{"formula": "monoclinic ordered Sn0.75Si0.25O2", "sg": "P2/m", "xc": "HSE06@PBE", "calculated minimum vertical band gap [eV]": 3.302}